{"formula": "fluorinated m-HfO2(-111) at a coverage of 18.3 F atoms nm⁻²", "case": "surface F atom (bonded to Hf; 0.5 Å below the adsorbate-free surface's top heavy atom) beside intact adsorbed MeOH, coverage 0.76 per nm²", "xc": "r²SCAN+rVV10", "remark": "the surface is metastable, as it has a lower form; a bond of the surface opens", "fluorine–hafnium bond length [Å]": 1.91}